First-principles data

rock-salt calcium monoselenide (No. 225) / PBE / ρ 3.739 g/cm³ / mean NN distance 2.979 Å / lattice parameter along the a axis 5.958 Å / mean distance between the calcium site and the 6 closest atoms 2.979 Å [experimental value: density = 3.8 g/cm³, a = 5.91 Å (rocksalt)]
CuSnO₂ (No. 99) / PBE+D3(BJ) / ρ 5.895 g/cm³ / mean NN distance 2.035 Å / lattice parameter along the a axis 3.858 Å / unit-cell edge length c 4.056 Å / mean distance between the copper site and the 4 closest atoms 1.959 Å
CdBe₂Ge₂ (No. 129) / r2SCAN / ρ 5.870 g/cm³ / mean NN distance 2.472 Å / lattice parameter along the a axis 3.909 Å / unit-cell edge length c 10.21 Å / mean distance between the cadmium site and the 16 closest atoms 3.103 Å
SnPbCl4 (P2/m) / rev-vdW-DF2 / ρ 4.247 g/cm³ / mean NN distance 2.888 Å / lattice parameter along the a axis 5.714 Å / unit-cell parameter b 4.299 Å / unit-cell edge length c 7.445 Å / β angle of the conventional unit cell 90.00 degrees
CsBiSeTe (Pmm2) / PBE / ρ 4.404 g/cm³ / mean NN distance 3.074 Å / lattice parameter along the a axis 4.825 Å / unit-cell parameter b 4.868 Å / unit-cell edge length c 8.806 Å / mean distance between the bismuth site and the 4 closest atoms 2.955 Å
CoPtAl₂ (No. 123) / PBE / ρ 9.662 g/cm³ / mean NN distance 2.547 Å / lattice parameter along the a axis 2.999 Å / unit-cell edge length c 5.885 Å / mean distance between the platinum site and the 8 closest atoms 2.655 Å
Ag₂GaBSi₂ (No. 187) / PBEsol / ρ 6.078 g/cm³ / mean NN distance 2.410 Å / lattice parameter along the a axis 3.797 Å / unit-cell edge length c 7.711 Å / mean distance between the silver site and the 13 closest atoms 2.975 Å
GeBi₂Se₂Te₂ (No. 119) / r2SCAN / ρ 7.125 g/cm³ / mean NN distance 2.921 Å / lattice parameter along the a axis 6.050 Å / unit-cell edge length c 11.51 Å / mean distance between the bismuth site and the 6 closest atoms 3.034 Å
Zn₂SSe (No. 38) / rev-vdW-DF2 / ρ 5.015 g/cm³ / mean NN distance 2.483 Å / lattice parameter along the a axis 3.589 Å / unit-cell parameter b 3.568 Å / unit-cell edge length c 12.50 Å / first-shell ⟨d⟩ at the Zn site 2.536 Å
Fe₃CoPt₄Ag₄ (No. 25) / PBE / ρ 13.10 g/cm³ / mean NN distance 2.712 Å / lattice parameter along the a axis 3.870 Å / unit-cell parameter b 3.965 Å / unit-cell edge length c 11.88 Å / mean distance between the silver site and the 12 closest atoms 2.806 Å
PtIrAl (P3m1) / PBE / ρ 15.58 g/cm³ / mean NN distance 2.552 Å / lattice parameter along the a axis 2.832 Å / unit-cell edge length c 6.359 Å / mean distance between the iridium site and the 12 closest atoms 2.781 Å
Ta₂NbC₃ (No. 71) / r2SCAN / ρ 12.15 g/cm³ / mean NN distance 2.229 Å / lattice parameter along the a axis 3.162 Å / unit-cell parameter b 4.473 Å / unit-cell edge length c 9.490 Å / mean distance between the niobium site and the 6 closest atoms 2.249 Å